Calculated properties

Task: estimate the SevenNet-l3i5 (machine-learned potential) result for YAuSi in P-6m2.
Answer: lowest optical phonon at the zone centre (negative if imaginary) 94.63 cm⁻¹

Task: estimate the hybrid DFT (HSE06) result for RbScS2 in P63/mmc.
Answer: lowest optical phonon at the zone centre (negative if imaginary) 56.77 cm⁻¹

Task: estimate the MACE-MPA-0 (machine-learned potential) result for alpha-Rh$_2$As.
Answer: lowest optical phonon at the zone centre (negative if imaginary) 219.6 cm⁻¹

Q: What does hybrid DFT (HSE06) give for ordered CdS$_{0.4}$Se$_{0.6}$ in R3m ((0001) plane strained biaxially by -1%)?
A: The lowest optical phonon at the zone centre (negative if imaginary) is 26.11 cm⁻¹.

Q: What does EAM (force field) give for WCuAl intermetallic in Imma?
A: The lowest optical phonon at the zone centre (negative if imaginary) is 47.64 cm⁻¹.

When Ga0.5Al0.5As (alloy, F-43m) at ambient pressure is measured, the thermal conductivity is 11 W/(m K) (alloy).
Task: estimate the DFT-PBEsol result for CuPt-ordered Ga$_{0.5}$Al$_{0.5}$As (under 2 GPa pressure).
Answer: lowest optical phonon at the zone centre (negative if imaginary) 59.94 cm⁻¹, mean lattice thermal conductivity at 300 K 36.28 W/(m K), lattice thermal conductivity across the c axis at 300 K 37.40 W/(m K), lattice thermal conductivity along the c axis at 300 K 34.02 W/(m K) and mean lattice thermal conductivity at 300 K with a single isotope of each element 36.72 W/(m K)

Q: What does GFN1-xTB (tight binding) give for 1T-titanium disulfide (ε = +2% along [11-20], all other strain components zero) (remark: doubtful: it relaxed to a cell whose proportions differ from the given one's by over 8%)?
A: The lowest optical phonon at the zone centre (negative if imaginary) is 216.2 cm⁻¹.

Q: What does DFT (r2SCAN) give for Al2 Se2 Te1 in I4$_1$md (under 4 GPa pressure)?
A: The lowest optical phonon at the zone centre (negative if imaginary) is 55.29 cm⁻¹, the mean lattice thermal conductivity at 300 K is 4.130 W/(m K), the lattice thermal conductivity across the c axis at 300 K is 4.128 W/(m K), the lattice thermal conductivity along the c axis at 300 K is 4.135 W/(m K) and the mean lattice thermal conductivity at 300 K with a single isotope of each element is 4.236 W/(m K).

Q: What does DFT (r2SCAN) give for Ge3SnS2Se2 in Cmmm?
A: The lowest optical phonon at the zone centre (negative if imaginary) is -168.1 cm⁻¹.

Q: What does DFT-PBEsol give for ZnGa3Si4 in Imm2?
A: The lowest optical phonon at the zone centre (negative if imaginary) is 22.21 cm⁻¹.

Task: estimate the DFT-PBEsol result for ordered MgScMo$_{0.5}$W$_{0.5}$O$_4$ in C2/m (ε = +1.5% along [010], all other strain components zero) (remark: not the ground state).
Answer: lowest optical phonon at the zone centre (negative if imaginary) -353.3 cm⁻¹

Task: estimate the DFT (LDA) result for ordered Al$_{0.75}$Ga$_{0.25}$ in Pm-3m.
Answer: lowest optical phonon at the zone centre (negative if imaginary) 118.9 cm⁻¹